Q: What does PBEsol give for HfNbMo (space group Imma)?
A: The minimum optical phonon frequency ω_min at the Γ point (imaginary modes negative) is 126.1 cm⁻¹, the electron-phonon coupling strength λ is 0.368 and the electron MFP at 300 K is 5.960 nm.

Q: What does r²SCAN+rVV10 give for Ag2In (space group No. 63)?
A: The mean atomic volume is 18.5 A^3/atom.

Task: estimate the PBEsol+DMFT result for L10 CoPt (+2% uniaxial strain along [001]).
Answer: calculated bandgap 0.00 eV
When unstrained CoPt (phase not stated) is measured, the band gap is 0 eV (metallic, no gap).

Q: What does r2SCAN give for Sr3MgN (space group No. 221)?
A: The mean atomic volume is 30.8 A^3/atom.

Task: estimate the PBEsol result for Hf2SiO (space group No. 194).
Answer: N(E) within ~0.2 eV of EF 0.279 states/eV per atom, GH 87.89 GPa, Young's modulus (Voigt–Reuss–Hill average) 226.4 GPa, c11 270.7 GPa, c12 107.9 GPa and c13 143.2 GPa

Task: estimate the LDA result for Ga2Al3As4P (space group No. 160).
Answer: calculated minimum direct band gap 1.050 eV

Q: What does mBEEF give for Sc2ZrIn (space group P4/mmm) (-1% biaxial strain in the (001) plane)?
A: The N(E) within ~0.2 eV of EF is 0.877 states/eV per atom, the average Fermi velocity is 2.993 10⁵ m/s, the ΔE vs. the undeformed cell is 1.192 meV/atom and the average in-plane stress (tensile positive) is -0.613 GPa.

Task: estimate the GW (G0W0 from r²SCAN) result for Zn4STe3 (space group Amm2).
Answer: calculated bandgap 1.59 eV

Q: What does PET-OMAD-S (machine-learned potential) give for GaAl3B2Sb6 (space group No. 156)?
A: The c44 is 27.40 GPa, the Poisson's ratio νH in the Hill approximation is 0.281, the estimated Vickers hardness (empirical correlation) is 4.645 GPa, the vL (polycrystal) is 4.492 km s⁻¹, the shear sound speed (polycrystalline) is 2.482 km s⁻¹ and the elastic-constant Debye temperature TD is 281.5 K.

Q: What does LDA give for Mg2AgAlSe4 (space group I-42m)?
A: The calculated bandgap is 1.74 eV.

Task: estimate the r2SCAN result for SnCSi (space group No. 44).
Answer: N(E) within ~0.2 eV of EF 0.187 states/eV per atom

Q: What does rVV10 give for HgF (space group I4/mmm)?
A: The minimum optical phonon frequency ω_min at the Γ point (imaginary modes negative) is 43.35 cm⁻¹.